{"formula": "Ni2RuFeY4", "sg": "I4/mmm", "xc": "RPA@PBEsol", "remark": "doubtful: it includes the strain energy of another functional's geometry", "energy of mixing from Y2RuNi and Y2FeNi in the P4/mmm structure [meV/atom]": 29.88}